Formula & System & Functional & Remark & Result \\
\hline
H interstitial near the interface of pseudomorphic Al₀.₅Ga₀.₅N with GaN(0001) & 0.1 Å into the Al0.5Ga0.5N from interface 2, the N face, (000-1), of GaN against Al0.5Ga0.5N, bonded to 1 Ga + 1 N at charge +1, bonded to 2 Al + 1 Ga at charge -1 & TASK & one site in one model; one charge is only metastable; the same calculation in HSE06 missed its lab check & (+1/0) charge transition level above the VBM of GaN 3.27 eV \\
O on N's site near the interface of Al2O3 on GaN(0001) & 0.9 Å into the GaN from interface 1, the Ga face, (0001), of GaN against Al2O3 & r2SCAN meta-GGA & one site in one model; a metastable level in HSE06; the same calculation in HSE06 missed its lab check & (0/-1) charge transition level above the VBM of GaN 2.19 eV \\
•N≡Si2Ga dangling bond with an added F, near the interface of Si₃N₄ on polar-face GaN & 1.1 Å inside the a-Si₃N₄ layer, measured from interface 1 with the Ga-face (0001) of GaN & TASK & one site in one model; a lower structure may be missing; the passivant doesn't stay bonded at the defect; the defect moves or rebonds away from this site; the same calculation in HSE06 missed its lab check & (-1/-2) charge transition level above the VBM of GaN 1.12 eV \\
an O vacancy near the interface of SiO2 on the polar faces of GaN & 1.4 Å into the amorphous SiO2 from interface 2, the N face, (000-1), of GaN against SiO2 & r2SCAN meta-GGA & one site in one model; includes a wider rearrangement of the stack; the same calculation in HSE06 missed its lab check & (+2/0) charge transition level above the VBM of GaN 1.90 eV \\
H_i near the Al₂SiO₅/GaN(0001) interface & a-Al₂SiO₅ on N-face GaN(0001̄), interface 2, 2.8 Å into the a-Al₂SiO₅, 1 O neighbours for q = +1, 1 Al for q = -1 & HISS & one site in one model; a metastable level in HSE06; the same calculation in HSE06 missed its lab check & (0/-1) charge transition level above the VBM of GaN 1.93 eV \\